First-principles data

When scandium aluminum nitride (ScAlN₂) (space group C2/m, No. 12) (-1% uniaxial deformation along [001]) is calculated with optB86b-vdW, the calculated band gap is 0.7 eV.

We ran PBEsol on yttrium indium nitride (YInN₂) (space group R-3m, No. 166) and found that its static dielectric constant is 36.

We ran PBE on hafnium iridium rhodium arsenide (HfIr₃Rh₃As₄) (space group Amm2, No. 38) (+2% (100) biaxial strain) and found that its strain normal to the (100) plane is -2.684 %.

When LaAuAl (space group P63/mmc) is calculated with PBEsol (remark: doubtful: it includes the strain energy of another functional's geometry), the formation energy is -0.7 eV per atom.